DFT results

1. Hf2SnSiO8 (I-4m2), neutral Si vacancy, 48-atom cell: PBE mean outward shift of the defect site's first shell of neighbours 0.375 Å, largest shift of a host atom 0.468 Å
2. Pb₂HfBa₃O₉ (P4/mmm), V_O (q = 0) (site 2 of 4), supercell size: 30 atoms: r2SCAN mean outward shift of the defect site's first shell of neighbours -0.049 Å, largest shift of a host atom 0.213 Å
3. NiHfSi (I4̄m2), V_Ni (q = 0), -0.75% biaxial strain in the (001) plane of the ordered structure, 24-atom supercell: PBE mean outward shift of the defect site's first shell of neighbours -0.069 Å, largest shift of a host atom 0.232 Å
4. ordered Hf₀.₇₅Zr₀.₂₅N (Cmmm), Hf_Zr (q = 0), biaxial ε∥ = +0.75% in (001) ({110} in cubic indices), 32 atoms/cell: PBEsol mean outward shift of the defect site's first shell of neighbours -0.035 Å, largest shift of a host atom 0.037 Å
5. ZnHgSeTe (R3m), Se_Hg (q = 0), supercell size: 28 atoms: PBEsol mean outward shift of the defect site's first shell of neighbours -0.094 Å, largest shift of a host atom 0.977 Å
6. ordered Ge₀.₅Si₂.₅N₄ (Pm), V_N (q = 0) (site 8 of 8), supercell size: 28 atoms: LDA mean outward shift of the defect site's first shell of neighbours -0.090 Å, largest shift of a host atom 0.191 Å
7. Pd₂LaAs₂ (I4/mmm), V_Pd (q = 0), supercell size: 25 atoms: PBE mean outward shift of the defect site's first shell of neighbours -0.135 Å, largest shift of a host atom 0.154 Å
8. Al8As7Bi (Pmm2), neutral Al-on-As antisite (site 3 of 5), 32-atom cell: PBEsol mean outward shift of the defect site's first shell of neighbours 0.090 Å, largest shift of a host atom 0.099 Å
9. Mg2ZnO3 (C2/m), neutral O vacancy (next to 6 Mg), under -1% of biaxial strain in the (11-20) plane ({110} on the underlying cubic axes), 24-atom cell: PBEsol mean outward shift of the defect site's first shell of neighbours 0.012 Å, largest shift of a host atom 0.015 Å
10. Cd2SSe (R3m), neutral S vacancy (site 1 of 2), 32-atom cell: r2SCAN mean outward shift of the defect site's first shell of neighbours -0.214 Å, largest shift of a host atom 0.732 Å
11. TiHfPb₂O₆ (Amm2), Hf_Pb (q = 0), supercell size: 30 atoms: PBEsol mean outward shift of the defect site's first shell of neighbours -0.300 Å, largest shift of a host atom 0.876 Å
12. Al₆GaSb₇ (I4̄m2), V_Sb (q = 0) (site 1 of 4), supercell size: 28 atoms: PBEsol mean outward shift of the defect site's first shell of neighbours -0.253 Å, largest shift of a host atom 1.209 Å
13. c-Si, V_Si (q = 0), supercell size: 32 atoms: PBEsol mean outward shift of the defect site's first shell of neighbours -0.170 Å, largest shift of a host atom 0.170 Å
14. Al₂Sc₃YN₆ (P3m1), V_Sc (q = 0) (site 2 of 3), supercell size: 48 atoms: r2SCAN mean outward shift of the defect site's first shell of neighbours 0.101 Å, largest shift of a host atom 0.122 Å
15. Ge4Si3 (R3m), neutral Ge vacancy (site 6 of 8), 42-atom cell: PBEsol mean outward shift of the defect site's first shell of neighbours -0.452 Å, largest shift of a host atom 0.486 Å
16. M-NbYO₄, V_Y (q = 0), supercell size: 24 atoms: r2SCAN mean outward shift of the defect site's first shell of neighbours 0.175 Å, largest shift of a host atom 0.342 Å
17. Mg₂AsBr (R3m), V_Br (q = 0), supercell size: 28 atoms: PBEsol mean outward shift of the defect site's first shell of neighbours -0.157 Å, largest shift of a host atom 0.207 Å
18. ordered Hf₀.₅Ti₀.₅O₂ (I4̄m2), Hf_Ti (q = 0), supercell size: 30 atoms: r2SCAN mean outward shift of the defect site's first shell of neighbours 0.077 Å, largest shift of a host atom 0.098 Å
19. ReSTe (I4̄m2), V_Re (q = 0), supercell size: 24 atoms: PBE mean outward shift of the defect site's first shell of neighbours -0.105 Å, largest shift of a host atom 0.220 Å
20. HfZrTi2O8 (I-4), neutral Ti vacancy (site 1 of 2), 24-atom cell: PBE mean outward shift of the defect site's first shell of neighbours 0.189 Å, largest shift of a host atom 0.290 Å
21. TaNb2P3 (P-6m2), neutral P vacancy (next to 3 Nb and 3 Ta), 24-atom cell: PBE mean outward shift of the defect site's first shell of neighbours 0.011 Å, largest shift of a host atom 0.050 Å
22. Al₃Pt₂ (P3̄m1), V_Pt (q = 0), supercell size: 30 atoms: r2SCAN mean outward shift of the defect site's first shell of neighbours -0.009 Å, largest shift of a host atom 0.099 Å
23. ZnCd₂MgS₂O₂ (Amm2), V_Cd (q = 0), supercell size: 32 atoms: PBE (remark: doubtful: the result may have an error that comes from the set-up or the analysis) mean outward shift of the defect site's first shell of neighbours 0.263 Å
24. rock salt MgS, V_Mg (q = 0), supercell size: 32 atoms: r2SCAN mean outward shift of the defect site's first shell of neighbours 0.069 Å, largest shift of a host atom 0.069 Å